1. PbAg2IrF8 (P2/m): DFT (PBEsol) mean atomic volume 14.5 Å^3/atom
2. Al3CuIr4 (Pmmm, #47): SevenNet-0 (machine-learned potential) mean atomic volume 13.8 Å^3/atom
3. Y4SiO8 (C2/m, #12), at 6 GPa: SevenNet-l3i5 (machine-learned potential) mean atomic volume 13.5 Å^3/atom
4. Be8HfSc3 (Fmmm): PET-MAD-S 1.6 (machine-learned potential) lowest zone-center optical phonon frequency (negative if imaginary) -205.9 cm⁻¹